Calculated properties

DFT (r2SCAN) predicts that an In atom (with a share of the trapped electrons; neighbours O at 2.09, 2.18, 2.23 and 2.42 Å; nearest metal Ga at 2.58 Å; 3.24 Å from the defect) at an O vacancy holding one H (charge -1; as H on metal; the missing O was bonded to 3 Ga; nearest metals Ga at 1.7 Å, Ga at 1.8 Å, Ga at 2.2 Å, In at 3.2 Å and Ga at 3.4 Å) in amorphous In-Ga oxide (In:Ga = 1:5) (remark: a learned potential made the glass; metals trap two of the electrons, and in HSE06 such forms are almost never as stable as charge +1) has a number of s electrons gained within the atom's sphere on introducing the defect of 0.16.

r2SCAN+rVV10 predicts that polar Pca2₁ ZrO$_{2}$ with cation-site fractions of 12.5% Y and 6.25% W (stress-free, one quasi-random Zr26Y4W2O64 cell, uniform polarization reversal through the tetragonal structure) (remark: the tetragonal structure is distorted) has a mean anion–cation relative displacement of 0.538 Å and an effective charge of an anion over its travel of -1.96 e.

ωB97M-V/SMD//B3LYP-D4 gives the fourth transition state in the aqueous cleavage of the Si-Si bond of SiF3-Si(SiH3)2GeH3 (a cluster model of SiGe) by OH⁻ (3 further explicit waters, etchant at 1 mol/L, associative path; at this point: H transfer) a q$_{IAO}$(central Si) of 2.01 e and an IAO charge q(Si) of the leaving atom of -0.31 e.

DFT (r2SCAN) gives the 13 O atoms (those within 4 Å of the defect) at interstitial H (charge -1; as H on metal; nearest metals Ga at 1.6 Å, Ga at 2.7 Å, Zn at 2.8 Å, Zn at 3.0 Å and Ga at 3.0 Å) in amorphous gallium-zinc oxide (2:1 Ga:Zn) (remark: not checked against measurements; a learned potential made the glass; usually not the lowest form at this charge; includes a lasting rearrangement of the glass; without the cell's charged background, about 0.2 eV higher per unit of positive charge) a mean O 1s ΔBE (initial state, same atoms, defective minus defect-free) of -0.12 eV.

DFT-PBEsol predicts that the band of the rock of CH3 bonded to Si (the highest in wavenumber of 3 such; 2 modes per cell) at the reacting site after the step O-H* + SiMe3(OMe) → O-SiMe2(OMe)* + CH4 on α-cristobalite SiO$_{2}$(101) slab bearing 4.9 single silanols (≡Si-OH) per square nanometer of surface (1.6 nm² cell) (remark: not checked against measurements; the product may have lower forms) has an absolute IR intensity A per cell (E-field perpendicular to the surface) of 31 km/mol.

r2SCAN+rVV10 gives AlN (wurtzite), Mg content 8.33% and Ti content 8.33% of cation sites ((0001) film at +1% biaxial strain, one quasi-random Al40Mg4Ti4N48 cell, lowest unconstrained path found for polarization reversal in 48 formula units) a volume per cation site at the transition state of 21.85 Å³, a c/a ratio at the transition state of 1.571 and a calculated band gap (at the transition state) of 1.98 eV.

HSE06 on r2SCAN+rVV10 geometries predicts that polar orthorhombic (Pca21) ZrO$_{2}$ with Be on 3.12% of the cation sites and compensating vacancies on 1.56% of the O sites ((001) film at +2% biaxial strain, one quasi-random Zr31BeO63 cell, lowest unconstrained path found for polarization reversal in 32 formula units) (remark: not checked against measurements; the path passes a structure below both polar states; the saddle is unconfirmed) has a switching barrier E$_{b}$ of 11.3 meV per formula unit.

PBEsol ΔSCF on r2SCAN+rVV10 geometries gives an O atom (bonded to C, and to Hf of the surface; one of 3 alike) of intact adsorbed dicobalt hexacarbonyl tert-butylacetylene on hydroxylated monoclinic HfO2(-111), with 2.3 terminal OH and 2.3 bridging OH per nm² (coverage 0.76 per nm²) (remark: its lab check passed, but had no case like this; less sure, as electrons probably drifted into a level that the hole pulls down) an O 1s binding energy (referenced to the vacuum level of the adsorbate-free surface, calibrated to one measured line) of 539.31 eV and an O 1s CLS relative to the substrate component of 3.97 eV.

DFT-PBEsol predicts that polar orthorhombic (Pca21) HfO2 with Ho on 6.25% of the cation sites and compensating vacancies on 1.56% of the O sites (stress-free, one quasi-random Hf30Ho2O63 cell, uniform polarization reversal with oxygen crossing the cation planes, through Pbcm) (remark: the same calculation in r2SCAN+rVV10 missed its lab check; real films switch at far lower fields) has an intrinsic E$_{c}$ from the steepest slope of the path (forward) of 19.0 MV/cm and an intrinsic coercive field from the maximum slope of the switching path, backward of 18.4 MV/cm.

r2SCAN-D4/SMD//B3LYP-D4 gives the aqueous cleavage of the Si-Si bond of SiF-Si at a corner of a ten-atom cage cut from silicon and capped with H, as on a (111) face (a cluster model of silicon) by acid hydrolysis with H3O⁺ (3 further explicit waters, etchant at 1 mol/L, associative path) (remark: this method missed its lab check; probably too high, as the hydronium must stay beside the bond) a G(TS1) − G(separated reactants) for Si–O bond formation with H transfer at 25 °C of 114.9 kJ mol⁻¹, a ΔG(INT1, adduct) at 25 °C relative to separated reactants of 112.6 kJ mol⁻¹, a relative Gibbs energy ΔG of INT2 (bond cleaved, incoming group bound to the central atom, 25 °C, separated reactants as zero) of 156.5 kJ mol⁻¹ and a Gibbs energy ΔG of the post-reactive complex relative to the reactants at infinite separation (25 °C) of -25.3 kJ mol⁻¹.

harmonic transition-state theory on optB88-vdW//rev-vdW-DF2 predicts that the reaction WBr5* + AlH2* → WBr4* + AlH2Br* on W(110) (remark: the same calculation in rev-vdW-DF2 missed its lab check on barriers; the path may rise further; a much lower path may exist; only an estimate, as no saddle converged; further bonds break past the saddle) has a 200 °C forward rate constant per site at unit coverages, log10(k/s⁻¹) of -24.3, a 300 °C forward rate constant per site at unit coverages, log10(k/s⁻¹) of -17.8, a 400 °C forward rate constant per site at unit coverages, log10(k/s⁻¹) of -13.2 and a log10 of the reverse rate coefficient in s⁻¹ per surface site at 300 °C, for unit coverages of the reacting species of -26.2.

RPBE//rev-vdW-DF2 gives the reaction RuOF4* → RuOF3* + F* on Ru(0001) precovered with 15.7 Zn per nm² (1.02 nm² cell) (remark: the barrier may be far too high, as the path may not begin at the reactant's lowest pose; it binds differently on the clean surface) a transition-state destabilization relative to the clean surface, both energies referenced to the gas (positive = less stable) of 2.15 eV.

PBEsol on r2SCAN+rVV10 geometries predicts that a free-standing (001) film of 6 cation layers cut from polar orthorhombic (Pca21) ZrO2 (polar axis c, 1×2 cell, with 2 × (OH⁻ added on the positive face and H⁺ added on the negative face), doped with 2 Y for Zr and 1 O vacancy per 53 Å² cell, dopants in the outermost cation layer at the polarization's negative face) (remark: the same calculation in r2SCAN+rVV10 missed its lab check; includes a lasting rearrangement of the host; the doped film is only metastable with the dopants in the middle; includes a rearrangement of a face with the dopants in the middle) has an yttrium segregation energy with respect to the slab center (negative values favor segregation) of -0.194 eV per Y.

r2SCAN ΔSCF gives an In atom (with a share of the trapped electrons; neighbours O at 2.12, 2.14, 2.20, 2.24 and 2.36 Å; nearest metal Ga at 3.08 Å; 2.83 Å from the defect) at interstitial H (charge -1; as a hydroxyl; nearest metals In at 2.5 Å, Ga at 2.7 Å, In at 2.8 Å, In at 2.8 Å and Ga at 2.9 Å) in amorphous In-Ga oxide (In:Ga = 2:1) (remark: not checked against measurements; a learned potential made the glass; it may ionize in a larger cell; metals trap two of the electrons, and in HSE06 such forms are almost never as stable as charge +1; includes a lasting rearrangement of the glass; without the cell's charged background, about 0.2 eV higher per unit of positive charge) an In 3d core-level shift (CLS) from the mean In binding energy in the pristine film of -0.17 eV.

r2SCAN with half a core hole predicts that an O atom (neighbours Ga at 1.86 Å (which has 4 O), Zn at 2.10 Å (4 O), Zn at 2.19 Å (4 O), In at 2.19 Å (5 O); 2.37 Å from the defect) at an O vacancy (charge 0; the missing O was bonded to 2 In, 1 Ga and 1 Zn; nearest metals In at 1.9 Å, In at 2.2 Å, Ga at 2.4 Å, Zn at 3.0 Å and Zn at 3.4 Å) in amorphous In-Ga-Zn oxide (In:Ga:Zn = 2:1:3) (1 eV broadening, energy scale calibrated to ZnO's measured peak) (remark: not checked against measurements; a learned potential made the glass; includes a lasting rearrangement of the glass) has a peak absorption cross section at the oxygen K edge (1st peak out of 3) of 1.24 Mb, a σ$_{abs}$ at O K-edge peak 2 of 3 of 0.81 Mb and an oxygen K-edge X-ray absorption cross section at peak 3 of 3 of 0.41 Mb.

HSE06 on r2SCAN geometries gives an H atom (neighbours Ga at 1.59 Å (which has 3 O), Ga at 2.00 Å (4 O); nearest O at 2.52 and 2.55 Å) at an O vacancy holding one H (charge -1; as H on metal; the missing O was bonded to 3 Ga; nearest metals Ga at 1.6 Å, Ga at 2.1 Å, Ga at 2.9 Å, In at 3.1 Å and In at 3.4 Å) in amorphous indium-gallium oxide (1:2 In:Ga) (remark: such values missed their lab check, which had only other elements; a learned potential made the glass; metals trap two of the electrons, and in HSE06 such forms are almost never as stable as charge +1; includes a lasting rearrangement of the glass) an electric quadrupole coupling constant C_Q of the ²H nucleus of 0.086 MHz and a quadrupole asymmetry parameter η of 0.12.

transition-state theory with Eckart tunneling on CCSD(T)//ωB97X-D3(BJ) predicts that the insertion reaction SiCl(CH$_{3}$)$_{3}$ + SiHCl → CH$_{3}$Si(CH$_{3}$)$_{2}$SiHCl$_{2}$ in the gas phase (remark: the same calculation in ωB97M-V missed its lab check on rates; may be far slower at low pressure) has a log10(k$_{∞}$/cm³ molecule⁻¹ s⁻¹) at 100 °C of -18.6, a log10(k$_{∞}$/cm³ molecule⁻¹ s⁻¹) at 200 °C of -17.8, a log10(k$_{∞}$/cm³ molecule⁻¹ s⁻¹) at 300 °C of -17.2 and a log10(k$_{∞}$/cm³ molecule⁻¹ s⁻¹) at 400 °C of -16.8.

LC-ωPBE-D3(BJ)/SMD//B3LYP-D4 gives Sn–O bond cleavage in Sn(OH)$_{3}$-OSn(OH)$_{3}$ (SnO$_{2}$ cluster model) by acetic acid in aqueous solution (3 further explicit waters, etchant at 1 mol/L, a path on which the metal first binds the new group) (remark: this method missed its lab check; the change with temperature is unreliable; the metal has fewer neighbors than in many solids, so may react far more easily than its film; the metal may hold too few waters; ωB97M-V's barriers on metals are below measured ones; forms with a further bridge, which can be much lower, were left out) a log10 of the Eyring rate constant per bond (s⁻¹) at 80 °C and 1 M etchant of 6.0.

PBE0-D3(BJ) gives the gas-phase reaction HfCl3(OiPr) → HfCl3(OH) + propene (remark: not checked against measurements) an entropy change from reactants to transition state at 298 K and 1 bar, one step of 9 J/(mol K).

rev-vdW-DF2 predicts that the reaction Ni(iPr-amd)2(g) + 4 SiH2Cl2(g) → NiSi2(s) + 2 SiCl2(g) + 6 C2H4(g) + 4 HCN(g) + 5 H2(g) + 4 HCl(g) (iPr-amd: N,N'-diisopropylacetamidinate) (remark: this method missed its lab check, putting depositions too far uphill) has a ΔE$_{el}$ for the reaction of 16.51 eV, a Δ$_{r}$G at 200 °C, p$_{i}$ = 1 bar for every gas of 3.43 eV, a Δ$_{r}$G at 300 °C, p$_{i}$ = 1 bar for every gas of 1.08 eV and a Δ$_{r}$G at 400 °C, p$_{i}$ = 1 bar for every gas of -1.27 eV.

rev-vdW-DF2 predicts that atomic O adsorbed on Ir(111) precovered with 1.9 hfac per nm² (1.61 nm² cell, hfac: hexafluoroacetylacetonate) (remark: this method missed its lab check on clean surfaces; the clean surface's cell may differ in width) has an adsorption energy difference from the bare surface (positive if weaker) of 0.13 eV.

PBEsol on HSE06 geometries gives O on N's site next to Y on Al's site in wurtzite AlN (P63mc) (charge 0, spin 1/2, about C1 symmetry, nucleus: Al with 4 N at 1.86 to 1.90 Å, 3.09 Å from the atom with the most spin) (remark: this charge is never the stable one; the sign means little, as η is near 1) a ²⁷Al quadrupolar coupling constant of 1.99 MHz.

DFT (r2SCAN) gives interstitial oxygen in amorphous indium zinc oxide (In:Zn = 2:1) (charge -2, as an oxide ion, with O bonded to Zn at 1.95 Å, Zn at 2.07 Å, In at 2.18 Å, In at 2.19 Å) (remark: a learned potential made the glass) a highest local vibrational mode frequency of the defect (harmonic, frozen host) of 536 cm⁻¹ and a Bader charge q$_{Bader}$ of that O of -1.30 e.

hybrid DFT (HSE06) gives a nearest-neighbor S$_{C}$–V$_{C}$ pair in 4H-SiC (in its lowest form at each charge) (remark: its two charges lie on unlike sites or axes; a charge isn't stable at this strain; not checked against measurements) a (+1/0) charge transition level above the VBM at +2% biaxial strain in the (001) plane of 1.419 eV.